DFT results

Within r2SCAN meta-GGA, Mg2FeAlPO3 (P4/nmm) is found to have a largest site-resolved magnetic moment of 1.95 μ_B, a saturation magnetisation μ_0M_s of 0.00 T, a modulus of the electron spin polarization P(E$_F$) of 0.00 % and an energy of the lowest non-ferromagnetic order relative to the ferromagnetic state of -98 meV per magnetic atom.

Within r2SCAN meta-GGA, Sc$_2$Ti$_2$N$_3$ (I4/mmm) is found to have a largest site-resolved magnetic moment of 0.28 μ_B, a saturation magnetisation μ_0M_s of 0.00 T, a modulus of the electron spin polarization P(E$_F$) of 0.00 % and an energy of the lowest non-ferromagnetic order relative to the ferromagnetic state of -4 meV per magnetic atom.

Gd$_3$SbO$_3$ (C2/m) was studied in r2SCAN meta-GGA, where its largest site-resolved magnetic moment equals 6.86 μ_B, its saturation magnetisation μ_0M_s equals 0.00 T and its energy of the lowest non-ferromagnetic order relative to the ferromagnetic state equals -9 meV per magnetic atom.

alpha-SrCr$_2$O$_4$ was studied in r2SCAN meta-GGA, where its largest site-resolved magnetic moment equals 2.38 μ_B, its saturation magnetisation μ_0M_s equals 0.00 T and its energy of the lowest non-ferromagnetic order relative to the ferromagnetic state equals -46 meV per magnetic atom.

TmMn2 (P63/mmc) was studied in r2SCAN meta-GGA (remark: 4f moments left out), where its largest site-resolved magnetic moment equals 3.81 μ_B, its saturation magnetisation μ_0M_s equals 0.00 T, its modulus of the electron spin polarization P(E$_F$) equals 0.00 % and its energy of the lowest non-ferromagnetic order relative to the ferromagnetic state equals -273 meV per magnetic atom. Experimentally, it has a saturation moment per atom of 1.81 μB (hexagonal Laves C14, extrapolated value, magnetization).

Zr$_2$Co$_6$B (Fm$\bar{3}$m) was studied in r2SCAN meta-GGA, where its largest site-resolved magnetic moment equals 0.71 μ_B, its saturation magnetisation μ_0M_s equals 0.31 T, its modulus of the electron spin polarization P(E$_F$) equals 85 % and its energy of the lowest non-ferromagnetic order relative to the ferromagnetic state equals 17 meV per magnetic atom.

FeSb$_3$(PO$_4$)$_6$ (R3) was studied in r2SCAN+U (remark: the magnetic order is undecided), where its largest site-resolved magnetic moment equals 4.10 μ_B, its saturation magnetisation μ_0M_s equals 0.13 T and its energy of the lowest non-ferromagnetic order relative to the ferromagnetic state equals 0.0 meV per magnetic atom.

CrMnB3 (Cmcm) was studied in r2SCAN meta-GGA (remark: the magnetic order is undecided), where its largest site-resolved magnetic moment equals 2.33 μ_B, its saturation magnetisation μ_0M_s equals 0.00 T, its modulus of the electron spin polarization P(E$_F$) equals 0.00 % and its energy of the lowest non-ferromagnetic order relative to the ferromagnetic state equals -40 meV per magnetic atom.

Within r2SCAN meta-GGA, Ti$_4$TaOs (C2/m) (remark: the magnetic order is undecided) is found to have a largest site-resolved magnetic moment of 0.25 μ_B, a saturation magnetisation μ_0M_s of 0.00 T, a modulus of the electron spin polarization P(E$_F$) of 0.00 % and an energy of the lowest non-ferromagnetic order relative to the ferromagnetic state of -2 meV per magnetic atom.

LiCrP2O7 (P21) was studied in r2SCAN+U (remark: the magnetic order is undecided), where its largest site-resolved magnetic moment equals 2.43 μ_B, its saturation magnetisation μ_0M_s equals 0.28 T and its energy of the lowest non-ferromagnetic order relative to the ferromagnetic state equals 0.0 meV per magnetic atom.

Within r2SCAN meta-GGA, Ba4P (Fdd2) is found to have a largest site-resolved magnetic moment of 0.05 μ_B, a saturation magnetisation μ_0M_s of 0.04 T and a modulus of the electron spin polarization P(E$_F$) of 22 %.

Within r2SCAN+U, NaFe$_2$Mo$_3$O$_{12}$ (P$\bar{1}$) is found to have a largest site-resolved magnetic moment of 4.00 μ_B, a saturation magnetisation μ_0M_s of 0.00 T and an energy of the lowest non-ferromagnetic order relative to the ferromagnetic state of -2 meV per magnetic atom.